Calculations on LiCr2(PO4)3 in Cc with DFT-HSE06 yield a calculated smallest direct gap of 1.95 eV, a density of 3.17 g cm⁻³ and a ΔE vs. competing phases of 85 meV/atom. Calculations on Cu2VO5 (copper vanadium oxide) in Pnnm, orthorhombic with DFT-HSE06 yield a mean atomic volume of 13.4 Å3/atom.